| compound | case | functional | remark | result |
|---|---|---|---|---|
| cadmium-doped GaAlAs$_2$ (P-4m2) containing 6.8×10²⁰ cm⁻³ of substitutional Cd_Al (6.25% of that sublattice) | ordered alloy, periodic array of neutral dopants, at the undoped r2SCAN lattice, no spin-orbit coupling | TASK on r²SCAN geometries | not checked against measurements | height of the valence-band maximum (VBM) above the Fermi energy 0.167 eV; distance of the Fermi level below the bottom of the conduction band 2.073 eV |
| F-43m ZnSe with [Cu_Zn] = 1.4×10²¹ cm⁻³ (6.25% of Zn sites) | periodic array of neutral dopants, at the undoped r2SCAN lattice, no spin-orbit coupling | DFT (r2SCAN) | not checked against measurements; the band is ill-defined at some k-points | height of the valence-band maximum (VBM) above the Fermi energy 0.150 eV; distance of the Fermi level below the bottom of the conduction band 1.789 eV |
| Sb-doped 2H-MoS$_2$ (P63/mmc) with 2.08% of S sites substituted (7.7×10²⁰ cm⁻³) | bulk layered crystal, periodic array of neutral dopants, at the undoped r2SCAN+rVV10 lattice, no spin-orbit coupling | TASK on r²SCAN+rVV10 geometries | not checked against measurements | E$_V$ − E$_F$ (undoped host with the same number of holes in jellium) 0.399 eV |
| thallium-doped Si$_3$Ge (P-4m2) containing 7.5×10²⁰ cm⁻³ of substitutional Tl_Ge (6.25% of that sublattice) | ordered alloy, periodic array of neutral dopants, at the undoped r2SCAN lattice, no spin-orbit coupling | DFT (r2SCAN) | not checked against measurements | E$_F$ depth below E$_V$ (undoped host in the RBA, same hole density p) 0.285 eV; g(E$_F$) of the undoped host in the rigid-band model at equal hole concentration 4.4e+21 per eV per cm³ |
| cadmium-doped InAlP$_2$ (P-4m2) containing 6.8×10²⁰ cm⁻³ of substitutional Cd_Al (6.25% of that sublattice) | ordered alloy, periodic array of neutral dopants, at the undoped r2SCAN lattice, no spin-orbit coupling | DFT (r2SCAN) | not checked against measurements | E$_F$ depth below E$_V$ (undoped host in the RBA, same hole density p) 0.213 eV; g(E$_F$) of the undoped host in the rigid-band model at equal hole concentration 6.8e+21 per eV per cm³ |
| Zn-doped AlP (F-43m, 7.6×10²⁰ cm⁻³, 3.12% of Al sites substituted) | periodic array of neutral dopants, at the undoped r2SCAN lattice, no spin-orbit coupling | HSE06 on r²SCAN geometries | not checked against measurements | E$_F$ depth below E$_V$ (undoped host in the RBA, same hole density p) 0.134 eV; g(E$_F$) of the undoped host in the rigid-band model at equal hole concentration 8.2e+21 per eV per cm³ |
| F-43m BAs with [Ge_As] = 2.3×10²¹ cm⁻³ (6.25% of As sites) | periodic array of neutral dopants, at the undoped r2SCAN lattice, no spin-orbit coupling | TASK on r²SCAN geometries | not checked against measurements | E$_V$ − E$_F$ (undoped host with the same number of holes in jellium) 0.667 eV |
| SiGe (F-43m) with Zn on 3.12% of the Si sites (7.3×10²⁰ cm⁻³) | ordered alloy, periodic array of neutral dopants, at the undoped r2SCAN lattice, no spin-orbit coupling | LAK on r²SCAN geometries | not checked against measurements | E$_V$ − E$_F$ (undoped host with the same number of holes in jellium) 0.439 eV |
| P-4m2 phase of GaAlAs$_2$ in which carbon substitutes for 6.25% of the arsenic atoms (1.4×10²¹ dopants per cm³) | ordered alloy, periodic array of neutral dopants, at the undoped r2SCAN lattice, no spin-orbit coupling | TASK on r²SCAN geometries | not checked against measurements | E$_F$ depth below E$_V$ (undoped host in the RBA, same hole density p) 0.296 eV; g(E$_F$) of the undoped host in the rigid-band model at equal hole concentration 7.4e+21 per eV per cm³ |
| F-43m BAs with [Mg_B] = 1.1×10²¹ cm⁻³ (3.12% of B sites) | periodic array of neutral dopants, at the undoped r2SCAN lattice, no spin-orbit coupling | HSE06 on r²SCAN geometries | not checked against measurements | E$_F$ depth below E$_V$ (undoped host in the RBA, same hole density p) 0.385 eV; g(E$_F$) of the undoped host in the rigid-band model at equal hole concentration 4.7e+21 per eV per cm³ |
| P-doped 2H-MoSe$_2$ (P63/mmc) with 2.08% of Se sites substituted (6.7×10²⁰ cm⁻³) | bulk layered crystal, periodic array of neutral dopants, at the undoped r2SCAN+rVV10 lattice, no spin-orbit coupling | HSE06 on r²SCAN+rVV10 geometries | not checked against measurements | E$_F$ depth below E$_V$ (undoped host in the RBA, same hole density p) 0.303 eV; g(E$_F$) of the undoped host in the rigid-band model at equal hole concentration 5e+21 per eV per cm³ |